- tetragonal Ba2CuInO3S (P4/nmm): MN15 strong-absorption onset (α = 10 μm⁻¹) 5.126 eV, R at 589 nm 12.42 %, index of refraction at 589 nm 2.088, imaginary part of the refractive index at 589 nm 0.000, index of refraction at 193 nm 2.294, imaginary part of the refractive index at 193 nm 0.620
- trigonal Cd6STe5 (P3m1): M06-2X strong-absorption onset (α = 10 μm⁻¹) 4.614 eV, R at 589 nm 15.32 %, index of refraction at 589 nm 2.286, imaginary part of the refractive index at 589 nm 0.000, index of refraction at 193 nm 3.359, imaginary part of the refractive index at 193 nm 1.462